First-principles data

Q: What does vdW-DF3-opt2 give for KRhSe$_2$ [R$\bar{3}$m, #166]?
A: The electron effective mass m* is 0.29 m₀.

Task: estimate the DFT-LDA result for Cl$_6$Ge$_2$Sr [C2/m, #12].
Answer: electron effective mass m* 0.59 m₀

Q: What does GFN1-xTB (tight binding) give for C$_4$Ge$_3$Ti [R3m, #160]?
A: The electron effective mass m* is 2.60 m₀.

Q: What does AK13 give for Cs2AlGaF8 [I4/mmm]?
A: The electron effective mass m* is 0.99 m₀.

Task: estimate the r2SCAN meta-GGA result for GeHfO$_4$ [Cmmm, #65].
Answer: electron effective mass m* 0.37 m₀

Task: estimate the HSE06 hybrid DFT result for Bi$_2$Ca$_2$Cd [Cmc2$_1$, #36].
Answer: electron effective mass m* 0.04 m₀

Q: What does vdW-DF-cx give for MoO$_6$Y$_2$ [I$\bar{4}$2m, #121]?
A: The electron effective mass m* is 2.61 m₀.

Q: What does BLYP give for SrCa2Mg6Sb6 [P-31m]?
A: The electron effective mass m* is 0.30 m₀.

Task: estimate the SOGGA11 result for BiIO$_2$Zn [I4mm, #107] (remark: doubtful: it relaxed to a cell whose proportions differ from the given one's by over 8%).
Answer: electron effective mass m* 0.35 m₀

Q: What does HSE06 hybrid DFT give for In2MnSnS4 [I-42m]?
A: The electron effective mass m* is 0.29 m₀.

Q: What does r2SCAN meta-GGA give for Ca$_2$FeLaO$_6$ [Fm$\bar{3}$m, #225] (remark: not the ground state; doubtful)?
A: The electron effective mass m* is 1.11 m₀.

Task: estimate the DFT (PBEsol) result for Br$_6$CdRb$_2$Sn [R3, #146].
Answer: electron effective mass m* 0.32 m₀

Task: estimate the DFT (PBEsol) result for MgHgS2 [Pmn21].
Answer: electron effective mass m* 0.15 m₀

Q: What does SCAN+rVV10 give for Ba$_3$Bi$_2$Ca$_3$H$_3$Sb [R32, #155]?
A: The electron effective mass m* is 0.29 m₀.

Q: What does r2SCAN meta-GGA give for Cd$_4$MgSSe$_4$ [Imm2, #44]?
A: The electron effective mass m* is 0.13 m₀.

Task: estimate the vdW-DF-C09 result for Au$_2$S$_3$Si [Cc, #9].
Answer: electron effective mass m* 0.48 m₀

Q: What does r2SCAN meta-GGA give for AgSe$_2$Y [P$\bar{4}$2$_1$m, #113]?
A: The electron effective mass m* is 0.38 m₀.

Task: estimate the DFT (PBEsol) result for GeMgTe$_2$ [R$\bar{3}$m, #166] (remark: doubtful: the gap is so narrow that the bands may be inverted).
Answer: electron effective mass m* 0.19 m₀

Task: estimate the r²SCAN+D4 result for CsRb2KI4 [Cmmm].
Answer: electron effective mass m* 0.35 m₀

Q: What does r2SCAN meta-GGA give for AgH$_2$K [R3m, #160]?
A: The electron effective mass m* is 0.40 m₀.

Task: estimate the r²SCAN+D3(BJ) result for Al$_2$Mg$_2$S$_3$Te$_2$ [P$\bar{3}$m1, #164].
Answer: electron effective mass m* 0.34 m₀

Q: What does TASK give for AgOSY [R$\bar{3}$m, #166]?
A: The electron effective mass m* is 0.61 m₀.

Q: What does HSE12 give for Cs2SrCdBi2 [P-4m2]?
A: The electron effective mass m* is 0.11 m₀.

Task: estimate the DFT-LDA result for Ge$_3$S$_3$SeSn$_3$Te$_2$ [Cm, #8] (remark: doubtful).
Answer: electron effective mass m* 0.26 m₀

Task: estimate the DFT (PBEsol) result for Ga$_2$SSe$_2$ [Cm, #8].
Answer: electron effective mass m* 0.14 m₀

Task: estimate the rMGGAC result for BrCaO$_6$Rh [P312, #149].
Answer: electron effective mass m* 1.48 m₀

Task: estimate the N12 result for B$_2$NbO$_6$Rb [R$\bar{3}$, #148] (remark: doubtful).
Answer: electron effective mass m* 1.15 m₀

Q: What does EV93 give for AuPbAsO4 [P-1]?
A: The electron effective mass m* is 0.70 m₀.

Q: What does mBEEF give for CdMgS$_6$Si$_2$ [R3, #146]?
A: The electron effective mass m* is 0.57 m₀.

Q: What does HSE06 hybrid DFT give for Mg$_3$O$_6$Sn$_2$Zn [Pm, #6] (remark: doubtful)?
A: The electron effective mass m* is 0.50 m₀.

Task: estimate the DFT (PBEsol) result for LuNb$_2$O$_8$Sc [I$\bar{4}$m2, #119].
Answer: electron effective mass m* 1.03 m₀

Task: estimate the DFT (PBEsol) result for P$_2$Rb$_2$Si [Ibam, #72].
Answer: electron effective mass m* 0.60 m₀